Simulation summary

compound	symmetry	method	remark	formation enthalpy [eV per atom]
Sr2Sn4TeS5	C2, #5	revTPSS	doubtful: it includes the strain energy of another functional's geometry	-0.97
Ta2V4AsP5	Cm, #8	SevenNet-0 (machine-learned potential)	-	-0.74